First-principles data

## orthorhombic BaSr5Sn2Te8 (Amm2, #38)
r2SCAN meta-GGA results
ΔH_f: -1.58 eV per atom

## triclinic La8Ru3Pt2 (P-1, #2), neutral platinum antisite on the lanthanum site (PtLa) (site 2 of 4), 26-atom cell
HISS results
density of electronic states g(E) within roughly 0.4 eV on either side of the Fermi level: 0.476 states/eV per atom

## orthorhombic magnesium orthosilicate (Cmc2_1, #36), ruthenium at the silicon position (RuSi), 1 in 6
BLYP results
total spin magnetic moment of the cell: 1.999 μ_B

## trigonal SrCa3Cu4 (P3m1, #156), magnesium at the calcium position (MgCa) (site 3 of 3), 1 in 12
DFT (PBEsol) results
substitution energy E_sub: 0.50 eV

## BaCuAs (P213), (001) surface, 9.9 Å film
mTASK results
ionization potential (IP): 2.31 eV

## monoclinic In5Al3As8 (Pm, #6), neutral arsenic vacancy (VAs) (site 8 of 8), 32-atom cell
r2SCAN meta-GGA results
remark: doubtful: the moment doesn't fit the electron count, so bands are partly filled on this k-mesh
total spin magnetic moment of the cell: 0.889 μ_B
maximum local spin moment: 0.097 μ_B

## tetragonal Ba3CrO5 (I4/mcm, #140), neutral chromium vacancy (VCr), 36-atom cell
r2SCAN meta-GGA results
total spin magnetic moment of the cell: 2 μ_B
maximum local spin moment: 0.830 μ_B

## orthorhombic Mn2Co3Al (Cmmm, #65)
HISS results
magnetization M: 1.91 μ_B/atom

## monoclinic Ge15Si (Cm, #8), neutral germanium vacancy (VGe) (site 13 of 15), 64-atom cell, Ge-rich
MACE-MPA-0 (machine-learned potential) results
energy of formation: 1.94 eV

## monoclinic TaSn3SSe7 (Pm, #6), neutral selenium vacancy (VSe) (site 3 of 7), 24-atom cell
r²SCAN+D3(BJ) results
mean outward displacement of first-shell atoms from the defect site: 0.013 Å
maximum host-atom displacement Δr_max: 0.237 Å

## orthorhombic Cd2HgS3 (Cmc2_1, #36)
vdW-DF3-opt1 results
remark: doubtful: it includes the strain energy of another functional's geometry
ΔH_f: -0.54 eV per atom

## trigonal Li14P2N6O3 (P-3, #147), neutral lithium vacancy (VLi) (9-fold site), 25-atom cell
PBEsol+D3(BJ) results
calculated maximum bandgap in the neighbourhood of the Fermi energy: 3.822 eV
calculated energy gap between occupied and unoccupied states: 0.000 eV

## Ge4P5N3 (R3)
SCAN results
remark: doubtful: it includes the strain energy of another functional's geometry
ΔH_f: 0.28 eV per atom

## HfZrN2 (Pmmn), neutral Zr vacancy, 32-atom cell, from the pure elements
HSE06 hybrid DFT results
remark: doubtful: it includes the strain energy of another functional's geometry
energy of formation: 4.16 eV

## tetragonal NpAsTe (P4/nmm, #129)
DFT (PBEsol) results
magnetization M: 1.20 μ_B/atom

## CeCuOS (P4/nmm), (100) surface, 3.8 Å film
DFT (PBEsol) results
ionization potential (IP): 3.67 eV